K3MgCo2F9 (P4/mmm) was studied in r2SCAN+U, where its net spin moment equals 0.00 μB/atom.

orthorhombic KLi2BO3 (No. 62) was studied in r2SCAN, where its net spin moment equals 0.00 μB/atom.

Within r2SCAN+U+rVV10, Ra2Cu2O5 (Pna21) is found to have a net spin moment of 0.00 μB/atom.

Within r2SCAN, triclinic Cu2InAlSe3S (No. 1) is found to have a net spin moment of 0.00 μB/atom.

Within r2SCAN, tetragonal Sr2CuGaO3S (No. 129) is found to have a net spin moment of 0.00 μB/atom.

Within r2SCAN, tsumgallite (gallium oxyhydroxide) is found to have a net spin moment of 0.00 μB/atom.

rhombohedral Y2MgO (No. 166) was studied in PBEsol, where its net spin moment equals 0.00 μB/atom.

Within r2SCAN, cubic Rh3In (No. 221) is found to have a net spin moment of 0.00 μB/atom.

Within PBEsol, orthorhombic NbCoB2 (No. 62) is found to have a net spin moment of 0.00 μB/atom.

Within PBE0, trigonal SmCrTeO6 (No. 163) (remark: 4f moments left out) is found to have a net spin moment of 0.00 μB/atom.

Within r2SCAN, monoclinic NdMg2RuO6 (No. 7) (remark: 4f moments left out) is found to have a net spin moment of 0.00 μB/atom.

rhombohedral TiTa4 (No. 166) was studied in r2SCAN (remark: the magnetic order is undecided), where its net spin moment equals 0.10 μB/atom.

Within r2SCAN+rVV10, Ag2I3Br (P-1) is found to have a net spin moment of 0.00 μB/atom.

Within r2SCAN, hexagonal ErFe2Co3 (No. 191) (remark: 4f moments left out) is found to have a net spin moment of 1.61 μB/atom.

Within r2SCAN+D4, HfAsTe (Immm) is found to have a net spin moment of 0.00 μB/atom.

Within r2SCAN, Ni2GaGe3 (C2221) is found to have a net spin moment of 0.00 μB/atom.

Within r2SCAN, monoclinic Mg3ZnO4 (No. 8) is found to have a net spin moment of 0.00 μB/atom.

Within r2SCAN, orthorhombic LaNiGa (No. 62) is found to have a net spin moment of 0.00 μB/atom.

rhombohedral Y4Cd3In (No. 166) was studied in r2SCAN, where its net spin moment equals 0.00 μB/atom.

Within r2SCAN, Y3NiAlS7 (P63) is found to have a net spin moment of 0.00 μB/atom.

Within r2SCAN, orthorhombic Ce2Ru2In (No. 65) is found to have a net spin moment of 0.00 μB/atom.

orthorhombic CaMoO3 was studied in PBEsol, where its net spin moment equals 0.00 μB/atom.

Within r2SCAN, BaGaF5 (P212121) is found to have a net spin moment of 0.00 μB/atom.

Within r2SCAN, triclinic Li8Ti4O11 (No. 1) is found to have a net spin moment of 0.00 μB/atom.

rhombohedral Fe6AlGe (No. 166) was studied in r2SCAN, where its net spin moment equals 1.83 μB/atom.

Within r2SCAN, Mg2Rh3Si (Cmmm) is found to have a net spin moment of 0.00 μB/atom.

Within r2SCAN, L10 MnIr (No. 123) is found to have a net spin moment of 0.00 μB/atom.

orthorhombic Ni5Al6 (No. 71) was studied in r2SCAN, where its net spin moment equals 0.00 μB/atom.

Within r2SCAN, LaPdAu (Cmcm) is found to have a net spin moment of 0.00 μB/atom.

hexagonal lanthanum oxide (No. 164) was studied in r2SCAN, where its net spin moment equals 0.00 μB/atom.

Within r2SCAN, tetragonal BaCeAu4Ge4 (No. 99) (remark: the magnetic order is undecided) is found to have a net spin moment of 0.00 μB/atom.

Within r2SCAN, AgZn2GaS4 (Pmn21) is found to have a net spin moment of 0.00 μB/atom.